compound & symmetry & case & functional & remark & result \\
\hline
Cu & Fm-3m, cubic & freestanding 1.45 nm thick membrane with (111) surface orientation, made, 7 ML, T = 300 K, I ∥ [10-1], atomic-sphere projection & DFT (r2SCAN) & - & proportion of the total ballistic conductance G_bal in atomic plane 1, counting from the top 14.9 %; proportion of the total ballistic conductance G_bal in atomic plane 2, counting from the top 13.8 %; proportion of the total ballistic conductance G_bal in atomic plane 3, counting from the top 14.3 %; proportion of the total ballistic conductance G_bal in atomic plane 4, counting from the top 14.0 % \\
otherwise clean Ge (001)-2×1 surface with −3.0% in-plane lattice strain & - & reaction BH2* → BH* + H* (decomposition of an adsorbed fragment; the group's H moves to a surface Ge atom that is two bonds from its site, and its B atom bonds to a surface Ge atom that is bonded to its site) at the two atoms of one dimer (Ge-BH2 and Ge-H), in-plane supercell area 2.41 nm² & r2SCAN+rVV10 & the surface rearranged as it relaxed & R(H-Ge) in the transition-state geometry, new bond 1.68 Å; R(B-Ge) in the transition-state geometry, new bond 2.14 Å; transition-state interatomic distance of the B–H bond broken in the reaction 1.97 Å; lower bound on ν_imag at the transition state 837 cm^-1 \\
t-phase ZrO2 (P42/nmc) with 6.25% Y (cation-site basis) and 1.56% compensating O vacancies (O-site basis) & - & in-plane lattice fixed to the polar phase's (001) plane at -2% biaxial strain, most stable orientation of this phase, one Zr30Y2O63 special quasirandom structure & DFT (PBEsol) & not checked against measurements & direction-averaged optical permittivity 5.51 \\
amorphous HfO2 with 6.7 OH per nm² & - & reaction HfCl4 → HfCl3* + Cl* at a full inhibitor layer of trimethoxy(propyl)silane (bound by Si(nPr)(OMe)3 + H* → SiC5H13O2* + CH4O; 2.5 per nm²), less one molecule per cell,, 1.19 nm² cell, gas at 10 Pa & transition-state theory on optB88-vdW//r2SCAN+rVV10 & not checked against measurements; from a constrained structure, not a true saddle; one patch of a glass that a learned potential made; with estimated vibrations & decadic logarithm of the rate coefficient in s⁻¹ for reaction out of the adsorbed state at 250 °C 4.1 \\
gas-phase dissociative electron attachment e⁻ + nBuOH → CH2CH2OH⁻ + C2H5 & - & parent molecule: 1-butanol & r2SCAN-D4//ωB97X-D3(BJ) & not checked against measurements & E_th (thermochemical, 0 K) 2.87 eV \\
CH3NH2* dissociation to CH3* + NH2* on β-Mo2N(001) (Mo/N termination) & - & - & r2SCAN+rVV10//rev-vdW-DF2 & not checked against measurements & ΔE_rxn (species adsorbed separately) -0.55 eV \\
180° domain wall on (100) in polar orthorhombic (Pca21) ZrO2 & - & with the tetragonal pattern reversed and the polar layers shifted by half a cell & r2SCAN+rVV10 & - & mean bond distance around Zr atoms in the domain interior 2.160 Å; Zr mean bond length (domain wall) 2.189 Å; average bond distance around Zr in the transition state of domain-wall migration 2.193 Å \\
gas-phase electron-impact dissociative ionization e + ZrCl4(CO) → ZrCl3(CO)⁺ + Cl + 2e & - & - & B2GP-PLYP-D3(BJ)//ωB97X-D3(BJ) & not checked against measurements & E_th (thermochemical, 0 K) 11.72 eV \\
the gas-phase dissociative electron attachment e⁻ + AsF4 → AsF3 + F⁻ & - & - & PBE0-D3(BJ)//ωB97X-D3(BJ) & not checked against measurements & E_th (thermochemical, 0 K) -1.72 eV \\
the gas-phase ion-pair formation e⁻ + SF4Cl → SF4⁺ + Cl⁻ + e⁻ & - & - & ωB97M-V//ωB97X-D3(BJ) & not checked against measurements & E_th (thermochemical, 0 K) 8.32 eV \\
MoN & Pnma, orthorhombic & cobalt on the molybdenum site & DFT (r2SCAN) & not checked against measurements; the perfect host can distort, which makes this less sure & solution energy of Co relative to bulk Co and bulk Mo 1.22 eV \\
splitting of the Si–Si linkage of SiH3-SiH3 (a cluster representing silicon) by HF dissolved in water & - & associative attack at 1 molar etchant, with 3 more water molecules included explicitly & DLPNO-CCSD(T)/CBS//B3LYP-D4 plus ωB97M-V/SMD solvation & this method missed its lab check & Gibbs energy change ΔG for forming the prereaction complex from the separated reactants at 25 °C 30.6 kJ/mol; ΔG(separated reactants → intermediate adduct) at 25 °C 100.0 kJ/mol; Gibbs free energy change from the separate reactants to transition state 2 (Si–Si bond rupture with 2 H transfers) at 25 °C 124.0 kJ/mol; relative free energy of the product complex (PC) at 25 °C, with the sum of the isolated reactants set to zero -58.0 kJ/mol \\